a-InGaZnO4 (low density, 4.75 g/cc), O atom (bonded to 1 In, 1 Ga and 2 Zn; 2.41 Å from the defect) at interstitial H (charge -1; as H on metal; nearest metals In at 1.9 Å, Zn at 1.9 Å, In at 2.3 Å, Ga at 3.1 Å and In at 3.3 Å) by HSE06 on r2SCAN geometries (remark: such values missed their lab check; a learned potential made the glass; usually not the lowest form at this charge; includes a lasting rearrangement of the glass) -> ¹⁷O quadrupolar coupling constant C_Q -2.68 MHz